Sb4Se3 (space group No. 166) / optB86b-vdW / net moment 0.00 μB per atom